A Si vacancy in 4H-SiC (4H polytype, charge -1, spin 3/2, on the hexagonal site of Si, about C3v symmetry, nucleus: Si with 4 C at 1.83 to 1.91 Å, 1.83 Å from the atom with the most spin, mean of 9 alike) was studied in PBEsol on HSE06 geometries, where its Voronoi atomic spin population ρ equals 0.014 electrons.
A defect pair of substitutional Pt and O at an interstitial site in Si (charge -1, spin 1/2, about Cs symmetry, nucleus: Si with 4 Si at 2.35 to 2.37 Å, 3.81 Å from the atom with the most spin, mean of 2 alike) was studied in PBEsol on HSE06 geometries (remark: not a gapped ground state in this method; sensitive to the k-mesh), where its Voronoi atomic spin population ρ equals 0.025 electrons.